Simulation summary

r2SCAN ΔSCF on r2SCAN+rVV10 geometries gives a surface Zr atom (bonded to 6 O, and to S of the adsorbate; 1.6 Å below the adsorbate-free surface's top heavy atom) beside intact adsorbed H2S on hydroxylated monoclinic ZrO2(-111), with 4.5 bridging OH per nm² (coverage 0.75 per nm²) (remark: its lab check passed, but had no case like this; its calibration, in a metal, may not carry over; at best metastable, as a reacted form is lower; less sure for a transition metal in a compound) a binding energy Eb of the zirconium 3d5/2 level with respect to the vacuum level of the surface without adsorbates (calibrated to one measured line) of 185.86 eV.